Computed values

crystal; symmetry; case; functional; result
Nb6Ta2Ti (001) surface; No. 12; 15.1 Å film; DFT-HSE06; calculated band gap 0.00 eV
Ga6MoHf; No. 123; tantalum dopant on a hafnium site, 1 in 4; DFT-HSE06; substitution energy 0.78 eV